DFT results

Mn$_3$Co$_4$Ga in Cmmm; PBEsol; DOS near E$_F$ (about ±0.4 eV): 0.713 states/eV per atom; electron spin polarization in an energy window around E$_F$: 68.59 %; highest spin magnetic moment among all atomic sites: 2.744 μ_B; energy relative to the P4/mmm ordering: 15.81 meV per atom
Ba$_2$AgGa$_2$O$_6$ in C2/m; PBEsol; DOS near E$_F$ (about ±0.4 eV): 0.186 states/eV per atom
Sc$_3$Hf$_3$MnTeSe in P$\bar{6}$, ISPIN = 1; WC; DOS near E$_F$ (about ±0.4 eV): 0.987 states/eV per atom
Ta3TiMn8Al4 in Pm-3m; BLYP; DOS near E$_F$ (about ±0.4 eV): 0.733 states/eV per atom; electron spin polarization in an energy window around E$_F$: -79.18 %; highest spin magnetic moment among all atomic sites: 1.291 μ_B
Sc3Hf2TiIr6 in Cmmm; PBEsol; DOS near E$_F$ (about ±0.4 eV): 0.603 states/eV per atom
La$_2$MnPt$_3$As$_4$ in P$\bar{4}$m2, ferromagnetic; r²SCAN; DOS near E$_F$ (about ±0.4 eV): 0.351 states/eV per atom; electron spin polarization in an energy window around E$_F$: -11.74 %; highest spin magnetic moment among all atomic sites: 4.058 μ_B
CoNiAgSb$_4$ in C2/m, biaxially strained by +0.5% in the (010) plane; PBEsol; DOS near E$_F$ (about ±0.4 eV): 0.540 states/eV per atom; strain energy: 0.316 meV per atom; half-trace of the in-plane stress tensor (compression negative): 0.483 GPa
NbPd$_9$Au$_2$ in I4/mmm; TM; DOS near E$_F$ (about ±0.4 eV): 0.910 states/eV per atom
Zr$_2$NbWS$_8$ in Imm2; rVV10; DOS near E$_F$ (about ±0.4 eV): 0.327 states/eV per atom
Cu$_6$ZnO$_8$ in Fm$\bar{3}$m, -0.5% uniaxial deformation along [111]; LDA; DOS near E$_F$ (about ±0.4 eV): 0.471 states/eV per atom
Sn$_4$Si$_7$C in P3m1; LDA; DOS near E$_F$ (about ±0.4 eV): 0.158 states/eV per atom
GaB$_5$P$_6$ in P3m1, biaxially strained by +3% in the (10$\bar{1}$0) plane; MS-B86bl; DOS near E$_F$ (about ±0.4 eV): 0.065 states/eV per atom
Ti$_2$Pt$_3$S$_3$Se$_7$ in P3m1, under 2 GPa pressure; HSE06+D3(BJ); DOS near E$_F$ (about ±0.4 eV): 0.133 states/eV per atom
V8Ga4BC3 in R3m, +1.6% biaxial strain in the (0001) plane; v2-sregTM; DOS near E$_F$ (about ±0.4 eV): 0.559 states/eV per atom
Mg$_2$In$_4$AlZnSn$_4$ in I222; LDA (remark: doubtful); DOS near E$_F$ (about ±0.4 eV): 0.373 states/eV per atom
Ag$_{12}$Al$_5$In in P$\bar{6}$2m; GAM; DOS near E$_F$ (about ±0.4 eV): 0.282 states/eV per atom
TiNi$_5$Cu$_{10}$ in Cmmm; TM; DOS near E$_F$ (about ±0.4 eV): 0.723 states/eV per atom
C$_{10}$Br$_{22}$ in P$\bar{1}$, biaxially strained by -0.8% in the (100) plane; PBEsol+D3; DOS near E$_F$ (about ±0.4 eV): 0.161 states/eV per atom
MgMnRu$_2$ in R$\bar{3}$m, biaxially strained by -1.5% in the (0001) plane; BEEF-vdW; DOS near E$_F$ (about ±0.4 eV): 1.050 states/eV per atom; highest spin magnetic moment among all atomic sites: 2.374 μ_B
SrAu$_2$ZnSn in C2; PBEsol; DOS near E$_F$ (about ±0.4 eV): 0.437 states/eV per atom; energy relative to the I$\bar{4}$m2 ordering: 6.715 meV per atom
Ba2Mg4CoPt in Amm2, Amm2 order with 67% unlike pairs; SOGGA11; DOS near E$_F$ (about ±0.4 eV): 0.882 states/eV per atom; electron spin polarization in an energy window around E$_F$: -27.64 %; highest spin magnetic moment among all atomic sites: 0.822 μ_B
VMo$_2$PtTe$_8$ in P2/m; rev-vdW-DF2+SOC; DOS near E$_F$ (about ±0.4 eV): 0.663 states/eV per atom; highest spin magnetic moment among all atomic sites: 1.540 μ_B; maximum absolute local orbital moment: 0.039 μ_B
InLiS in R$\bar{3}$m; r²SCAN (remark: doubtful: the average over energy may be far from the value at the Fermi level itself, and can even change the other way); DOS near E$_F$ (about ±0.4 eV): 0.137 states/eV per atom
Ni9ZnSb2 in P4/mmm; r²SCAN+SOC; DOS near E$_F$ (about ±0.4 eV): 0.596 states/eV per atom; highest spin magnetic moment among all atomic sites: 0.490 μ_B; maximum absolute local orbital moment: 0.029 μ_B
Mo$_{10}$B$_4$AsP in I422, uniaxially strained by +2% along [100], zero transverse strain; PBEsol; DOS near E$_F$ (about ±0.4 eV): 0.684 states/eV per atom; strain energy: 7.098 meV per atom; axial stress under uniaxial loading (tensile positive): 8.753 GPa
WGeO$_4$ in P$\bar{4}$2$_1$m; PBEsol; DOS near E$_F$ (about ±0.4 eV): 0.394 states/eV per atom
CMn2 in C2/m, monoclinic, AFM ↑↓↑↓; PBEsol; DOS near E$_F$ (about ±0.4 eV): 1.105 states/eV per atom; highest spin magnetic moment among all atomic sites: 1.463 μ_B; energy relative to the ferromagnetically initialized state: 42.16 meV per Mn atom
WPt$_2$Al$_4$ in R$\bar{3}$m; optB88-vdW; DOS near E$_F$ (about ±0.4 eV): 0.605 states/eV per atom
Co$_2$Pt$_5$Ni$_3$Si$_5$ in R3m; r²SCAN+rVV10; DOS near E$_F$ (about ±0.4 eV): 0.774 states/eV per atom
WCrPd6 in Pmm2; PBEsol; DOS near E$_F$ (about ±0.4 eV): 0.835 states/eV per atom; highest spin magnetic moment among all atomic sites: 2.914 μ_B
Zr$_4$Ta$_4$TeSe$_3$ in I4mm; HSE06+D3(BJ); DOS near E$_F$ (about ±0.4 eV): 0.438 states/eV per atom
Ge$_3$Bi$_2$Se$_6$ in R3m, under 0.5 GPa pressure; r²SCAN+rVV10; DOS near E$_F$ (about ±0.4 eV): 0.173 states/eV per atom